amorphous HfO2 with 6.7 OH per nm², reaction O-H* + HfCl4 → O-HfCl3* + HCl at a full inhibitor layer of 1-hexyne (bound by BuCCH + OH* → C6H9* + H2O; 5.0 per nm²), 1.19 nm² cell, gas at 10 Pa / transition-state theory on ωB97M-V//r2SCAN+rVV10 (remark: not checked against measurements; one patch of a glass that a learned potential made; with estimated vibrations) / Arrhenius activation energy of the reaction from the adsorbed state (250 °C): 0.05 eV
clean Cu(111), reaction Ru(C6H6)(chd) → C12H13Ru* + H* (by C-H scission; Ru(C6H6)(chd) = (benzene)(1,3-cyclohexadiene)ruthenium) at a full inhibitor layer of butanethiol (bound by BuSH → C4H9S* + ½ H2; 6.1 per nm²), less one molecule per cell,, cell footprint 1.48 nm², gas pressure set to 10 Pa / transition-state theory on r2SCAN+rVV10 (remark: not checked against measurements; with estimated vibrations) / Arrhenius activation energy of the reaction from the adsorbed state (250 °C): 2.47 eV / log10 of the prefactor of the reaction from the adsorbed state in s⁻¹ (250 °C): 13.5 / log10 of the rate constant of the reaction from the adsorbed state in s⁻¹ (250 °C): -10.3 / log10 of the reverse rate constant in s⁻¹ (250 °C): 9.6 / log10 of the reaction probability per collision (250 °C): -23.4
amorphous SiO2 with 4.1 OH/nm², reaction O-H* + Mo(MeCp)(CO)2(NO) → O-Mo(CO)2(NO)* + MeCpH (Mo(MeCp)(CO)2(NO) = dicarbonyl(methylcyclopentadienyl)(nitrosyl)molybdenum) at a full inhibitor layer of (dimethylamino)trimethylsilane (bound by SiMe3(NMe2) + H* → SiC3H9* + C2H7N; 2.8 per nm²), less one molecule per cell,, cell footprint 1.45 nm², gas pressure set to 10 Pa / transition-state theory on r2SCAN+rVV10 (remark: not checked against measurements; from a constrained structure, not a true saddle; one patch of a glass that a learned potential made; the slab has a lower form; with estimated vibrations) / Arrhenius activation energy of the reaction from the adsorbed state (250 °C): 1.17 eV / log10 of the prefactor of the reaction from the adsorbed state in s⁻¹ (250 °C): 12.8 / log10 of the rate constant of the reaction from the adsorbed state in s⁻¹ (250 °C): 1.5 / log10 of the reaction probability per collision (250 °C): -10.6
bare Ru(0001), reaction Ru(EtCp)2 → C14H17Ru* + H* (by C-H scission; Ru(EtCp)2 = bis(ethylcyclopentadienyl)ruthenium) at a full inhibitor layer of FC6H4NH2 (bound by FC6H4NH2 → C6H5NF* + ½ H2; 2.5 per nm²), 1.57 nm² cell, gas at 10 Pa / transition-state theory on rev-vdW-DF2//r2SCAN+rVV10 (remark: not checked against measurements; with estimated vibrations) / Arrhenius activation energy of the reaction from the adsorbed state (250 °C): 1.06 eV / log10 of the rate constant of the reaction from the adsorbed state in s⁻¹ (250 °C): 2.6 / log10 of the reverse rate constant in s⁻¹ (250 °C): 5.7 / log10 of the reaction probability per collision (250 °C): -9.5
clean W(110), reaction CHO2* + H2O → HCOOH + OH* at a full inhibitor layer of HCOOH (bound by HCOOH → CHO2* + ½ H2; 7.4 per nm²), cell footprint 1.48 nm², gas pressure set to 10 Pa / transition-state theory on optB88-vdW//r2SCAN+rVV10 (remark: r2SCAN+rVV10 missed its lab check on layers' densities and losses) / Arrhenius activation energy of the reaction from the adsorbed state (250 °C): 0.68 eV / log10 of the rate constant of the reaction from the adsorbed state in s⁻¹ (250 °C): 5.9 / log10 of the reverse rate constant in s⁻¹ (250 °C): 11.7 / Arrhenius activation energy of desorption of the gaseous product (250 °C): 1.13 eV / log10 of the rate constant of desorption of the gaseous product in s⁻¹ (250 °C): 7.2 / log10 of the reaction probability per collision (250 °C): -9.7